r²SCAN+rVV10 gives the reaction B-O-H* + InMe3 → B-O-InMe2* + CH4 (next cycle's ligand exchange; following O-H* + BCl3 → O-BCl2* + HCl and then O-BCl2* + H2O → O-BCl(OH)* + HCl and then O-BCl(OH)* + H2O → O-B(OH)2* + HCl; the grafted B is bonded to one O of the surface) on α-cristobalite SiO2(101) with 4.9 single silanols per nm² (1.63 nm² cell) a highest occupied level of the slab relative to the vacuum level before the reaction of -8.05 eV, an E$_{LUMO}$ − E$_{vac}$ of the slab before reaction of -1.42 eV and an out-of-plane dipole moment change per cell from the starting surface to the transition state (outward positive) of 0.21 e Å.
r²SCAN+rVV10 gives the etch step (*Si)(*SiH)2SiBr + Br2(g) → (*Si)(*SiH)SiBr2 + *SiHBr (Br2 breaking the Si-Si chain bond) on H-terminated Si(110) (one H per surface Si atom) (1.25 nm² cell) (remark: its k-points omit Γ, so the gap may be too wide) a highest occupied level of the slab relative to the vacuum level before reaction of -5.47 eV and a vacuum-aligned LUMO level of the starting slab of -3.39 eV.